Calculated properties

According to HISS, MnBa2TeO6 (space group I4/mmm) (remark: not the ground state) has a theoretical band gap of 2.88 eV.

At the r2SCAN level, Li2CdSiS2Se2 (space group Cc) (+0.75% biaxial strain in the (001) plane) shows a theoretical band gap of 2.41 eV.